When SrAlSiO$_{4}$F in C2/c is calculated with r2SCAN, the volume is 11.4 Å³/atom.
We ran GW (G₀W₀@PBE) on K$_{3}$Bi in P6$_{3}$/mmc (on the lattice of K3Sb) and found that its calculated band gap is 0.48 eV.